DFT results

r2SCAN+rVV10 gives Fr$_2$K$_5$O$_2$Br$_3$ [I4/mmm] an energy separation ΔE to the next valence band of 0.00 eV.
HSE06 predicts that BiScO3 [Pcca] has a computed bandgap energy of 3.43 eV.
r2SCAN predicts that RaTcO3 [P63/mmc] has an E(VB) − E(VB−1) in the spin channel of the valence-band maximum of 0.00 eV.
r2SCAN gives Fe$_5$Ir$_3$ [Cmmm] a Fe 3d partial density of states at the Fermi level per eV per Fe atom of 0.32 and an Ir 5d partial density of states at the Fermi level per eV per Ir atom of 0.15.
r2SCAN+rVV10 gives magnesium hexafluoroarsenate [P-1] an effective electron mass at 7° to the b* axis of 0.84 mₑ, an electron effective mass at 8° from the a axis of 0.97 mₑ and an electron effective mass along a direction 10° from [001] of 1.0 mₑ.
r2SCAN predicts that Y$_3$Ru$_2$Ga$_9$ [Immm] has a ħω_p of 2.41 eV, an rms electron group velocity at E$_F$ of 3.54 ×10⁵ m/s, an interconnect figure of merit ρλ of 35.3 ×10⁻¹⁶ Ω m², a smallest principal plasma frequency of 1.68 eV, an ω$_p$,max of 3.02 eV and a resistivity–mean free path product along the best axis of 23.6 ×10⁻¹⁶ Ω m².
r2SCAN gives ScCo$_2$P$_2$ [I4/mmm] a Sc 3d orbital occupancy per atom of 2.0, a centre of gravity of the occupied Sc 3d states with respect to the Fermi energy of -2.85 eV, a Co 3d orbital occupancy per atom of 8.0, a centre of gravity of the occupied Co 3d states with respect to the Fermi energy of -2.41 eV, a P 3p orbital occupancy per atom of 3.7 and a centre of gravity of the occupied P 3p states with respect to the Fermi energy of -5.60 eV.
r2SCAN+rVV10 gives PbBAsS$_4$ [P2$_1$] an electron effective mass of 0.55 mₑ.
HSE06 gives CaLaGa$_3$S$_7$ [P2$_1$] a computed minimum direct energy gap of 3.33 eV and a computed E$_g$^SOC of 3.32 eV.
r2SCAN gives Ni3Cu4Ge2 [P-62m] a modulus of the germanium nuclear quadrupole coupling e²Qq/h of 38.1 MHz and a highest nuclear quadrupole resonance frequency of germanium of 6.34 MHz.
r2SCAN+rVV10 gives Zn$_2$In$_2$S$_5$ [R3m] an elastic stiffness C11 of 108 GPa, an elastic stiffness C12 of 48.9 GPa, an elastic stiffness C13 of 39.7 GPa, an elastic stiffness C33 of 94.5 GPa, an elastic stiffness C44 of 17.2 GPa and an elastic stiffness C14 of 0.3 GPa.
r2SCAN predicts that La$_2$AuZn$_3$ [Pmm2] has a real relative permittivity (n² − k²) at 633 nm of -8.4 and an imaginary dielectric function ε$_2$(633 nm) of 13.